First-principles data

Calculations on alpha-Sr3P2O8 in R-3m (+0.8% biaxial strain in the (0001) plane) with DFT (LDA) yield a lowest optical phonon at the zone centre (negative if imaginary) of 50.89 cm⁻¹, a mean electronic relative permittivity of 3.224, a long-wavelength refractive index (mean over directions) of 1.796 and a birefringence (extraordinary less ordinary index) of 0.011.
With DFT (r2SCAN), we obtain for HfGeNb2O8 in Pmm2 (remark: doubtful: it includes the strain energy of another functional's geometry) an energy of formation of -2.58 eV per atom.